First-principles data

According to r2SCAN meta-GGA, an O atom (bonded to 1 In, 1 Ga and 2 Zn; to 1 In, 1 Ga and 1 Zn without the defect; 2.59 Å from the defect) at interstitial H (charge -1; as H on metal; nearest metals Zn at 1.8 Å, In at 1.9 Å, Zn at 2.5 Å, In at 3.4 Å and Zn at 3.5 Å) in a-InGaZnO$_{4}$ (cooling rate 3 K/ps) (remark: not checked against measurements; a learned potential made the glass; usually not the lowest form at this charge; includes a lasting rearrangement of the glass; without the cell's charged background, about 0.2 eV higher per unit of positive charge; with the core hole its sign may differ) has an initial-state chemical shift of the O 1s binding energy from its mean in the defect-free film of -0.53 eV and an O 1s binding energy shift without final-state effects, relative to the same atom in the absence of the defect of 0.12 eV.